DFT-HSE06 predicts that AlAs₂Cs₂Li [Pmmn, orthorhombic] has a computed least direct gap of 0.96 eV.